DFT results

crystal  symmetry  theory  result
F10 Tl4 V3  I4/mmm  r2SCAN+U  electrons per atom (filled shells, Tl 6s) 1.9; band centre from the valence band top (filled shells, Tl 6s) -5.12 eV; electrons per atom (filled shells, Tl 6p) 0.5; band centre from the valence band top (filled shells, Tl 6p) -6.25 eV; electrons per atom (filled shells, V 3d) 3.4; band centre from the valence band top (filled shells, V 3d) -0.78 eV
In5 Zn1  P6̄m2  DFT-r2SCAN  electrons per atom (filled shells, Zn 3d) 10; band centre from the Fermi level (filled shells, Zn 3d) -7.58 eV; electrons per atom (filled shells, In 5s) 1.3; band centre from the Fermi level (filled shells, In 5s) -4.55 eV; electrons per atom (filled shells, In 5p) 1.8; band centre from the Fermi level (filled shells, In 5p) -3.64 eV
BaCoNpO6  P312  r2SCAN+U  electrons per atom (filled shells, Np 5f) 3.5; band centre from the valence band top (filled shells, Np 5f) -2.35 eV; electrons per atom (filled shells, O 2p) 4.7; band centre from the valence band top (filled shells, O 2p) -2.79 eV
Al9 Rh4 Sc11  Cmmm  DFT-r2SCAN  electrons per atom (filled shells, Sc 3d) 1.9; band centre from the Fermi level (filled shells, Sc 3d) -1.86 eV; electrons per atom (filled shells, Rh 4d) 8.4; band centre from the Fermi level (filled shells, Rh 4d) -2.80 eV; electrons per atom (filled shells, Al 3p) 2.5; band centre from the Fermi level (filled shells, Al 3p) -2.39 eV
Au1 Ga1 Sr1 Zn2  Imm2  DFT-r2SCAN  electrons per atom (filled shells, Au 5d) 9.7; band centre from the Fermi level (filled shells, Au 5d) -4.89 eV; electrons per atom (filled shells, Zn 3d) 10; band centre from the Fermi level (filled shells, Zn 3d) -7.46 eV; electrons per atom (filled shells, Ga 4s) 1.6; band centre from the Fermi level (filled shells, Ga 4s) -6.36 eV
struvite-type TlMgAsO₄·6H₂O  -  r2SCAN+rVV10  electrons per atom (filled shells, Tl 6s) 2.0; band centre from the valence band top (filled shells, Tl 6s) -2.40 eV; electrons per atom (filled shells, Tl 6p) 0.5; band centre from the valence band top (filled shells, Tl 6p) -1.88 eV; electrons per atom (filled shells, H 1s) 0.4; band centre from the valence band top (filled shells, H 1s) -6.49 eV
Au4 Ba2 Cu1 Ga3  P4̄m2  DFT-r2SCAN  electrons per atom (filled shells, Ga 4s) 1.5; band centre from the Fermi level (filled shells, Ga 4s) -6.19 eV; electrons per atom (filled shells, Ga 4p) 2.5; band centre from the Fermi level (filled shells, Ga 4p) -2.89 eV
Cr1 Ge1 Ti1  P6̄2m  DFT-r2SCAN  electrons per atom (filled shells, Ge 4p) 3.2; band centre from the Fermi level (filled shells, Ge 4p) -3.33 eV